DFT results

formula, space group, case, method, result, experiment
MnCo5, No. 65, -, r2SCAN, formation energy from the elements -0.08 eV/atom, -
CsTi3Si2O(PO4)6, C2/c, -, r2SCAN+U, average Bader volume per Cs atom 37.5 Å³; average Bader volume per Ti atom 7.2 Å³; average Bader volume per Si atom 2.7 Å³; average Bader volume per P atom 2.7 Å³; average Bader volume per O atom 16.2 Å³, -
MnFe2GaN, C2/m, -, r2SCAN, principal EFG component Vzz at the Ga site -2.11 ×10²¹ V/m²; gallium electric field gradient (EFG) asymmetry parameter 0.97; Ga quadrupolar coupling constant CQ (absolute value) 8.74 MHz; highest-frequency Ga NQR line 5.01 MHz; principal EFG component Vzz at the N site -0.83 ×10²¹ V/m²; nitrogen electric field gradient (EFG) asymmetry parameter 0.93, -
Tm3Co4Ge13, No. 223, -, r2SCAN, cell volume per atom 16.3 Å^3/atom, -
Sn3S4, No. 12, 119Sn Mössbauer resonance, r2SCAN+rVV10, average isomer shift relative to CaSnO3 or SnO2 2.68 mm/s, -
TiNiPt6, P4/mmm, -, r2SCAN, g(EF) 0.95 per eV per atom, -
AgHgI, No. 6, -, r2SCAN+rVV10, conduction-band effective mass along b 0.15 mₑ; effective mass of electrons at an angle of 2° to the crystallographic a axis 0.34 mₑ; effective electron mass at 2° to the ab-plane normal 0.59 mₑ, -
La2ScSb2, P4/mbm, -, r2SCAN+rVV10, net magnetization 0.058 T; Fermi-level spin polarization 66 %, -
Mn(BH4)2, P-4n2, -, r2SCAN, distance to the convex hull 6 meV atom⁻¹; cohesive energy 3.23 eV/atom; density 1.54 g/cm^3, -
Y6C2I7, No. 12, -, HSE06, calculated band-gap energy 0.00 eV, -
NaYRuH6, No. 216, -, r2SCAN, bulk modulus B0 71 GPa, -
AcHfIrO6, P312, -, r2SCAN, 5d orbital population per Ir atom (occupied states) 6.3; occupied Ir 5d band center relative to the valence band maximum -4.43 eV; 2p orbital population per O atom (occupied states) 4.8; occupied O 2p band center relative to the valence band maximum -3.52 eV, -
SrLaMg, No. 107, -, r2SCAN, g(EF) 0.85 per eV per atom, -
Sc4Mo2In3C3, No. 15, -, r2SCAN, 3d orbital population per Sc atom (occupied states) 1.8; centre of gravity of the occupied Sc 3d states with respect to the Fermi energy -2.28 eV; 4d orbital population per Mo atom (occupied states) 5.1; centre of gravity of the occupied Mo 4d states with respect to the Fermi energy -2.86 eV; 5s orbital population per In atom (occupied states) 1.2; centre of gravity of the occupied In 5s states with respect to the Fermi energy -5.40 eV, -
Ba2AgBi3, No. 25, -, r2SCAN+rVV10, C11 42.2 GPa; C12 18.6 GPa; C13 16.7 GPa; C22 69.6 GPa; C23 45.6 GPa; C33 70.9 GPa, -
thallium purple bronze TlMo6O17, -, -, r2SCAN+U, bulk modulus B0 65 GPa, -
Co2RhIr, No. 99, -, r2SCAN, largest on-site spin moment (sphere-integrated) 2.11 μB, -
NaHgAsO4, No. 63, -, r2SCAN, As quadrupolar coupling constant CQ (absolute value) 43.2 MHz; highest-frequency As NQR line 24.7 MHz, -
K5ThF9, No. 36, -, r2SCAN shifted to the HSE06 gap, zero-frequency electronic refractive index 1.44; high-frequency dielectric constant 2.08; real part of the complex refractive index at 589 nm 1.45; long-wavelength birefringence 0.005; birefringence value (Δn) at λ = 589 nm 0.006; constringence 95, "K5ThF9 (phase not stated): refractive index = 1.403 (at 589 nm, middle principal value)"
Y6GaSb2, No. 189, -, r2SCAN+rVV10, C11 114 GPa; C12 47.5 GPa; C13 44.9 GPa; C33 87.4 GPa; C44 44.7 GPa, -
Mg3Pt12Zn, P4/mmm, -, r2SCAN, C11 283 GPa; C12 174 GPa; C13 176 GPa; C33 286 GPa; C44 110 GPa; C66 109 GPa, -
RbK2O(NO2), No. 108, -, r2SCAN, cell volume per atom 20.3 Å^3/atom, -
Bi(TeO3)F, No. 29, -, r2SCAN shifted to the HSE06 gap, zero-frequency electronic refractive index 2.12; high-frequency dielectric constant 4.51; real part of the complex refractive index at 589 nm 2.19; long-wavelength birefringence 0.081; birefringence value (Δn) at λ = 589 nm 0.092; constringence 25, -
Mg2Cu6As5, I4/mmm, -, r2SCAN, 3d orbital population per Cu atom (occupied states) 9.7; centre of gravity of the occupied Cu 3d states with respect to the Fermi energy -3.30 eV; 4s orbital population per As atom (occupied states) 1.8; centre of gravity of the occupied As 4s states with respect to the Fermi energy -11.50 eV; 4p orbital population per As atom (occupied states) 4.2; centre of gravity of the occupied As 4p states with respect to the Fermi energy -3.96 eV, -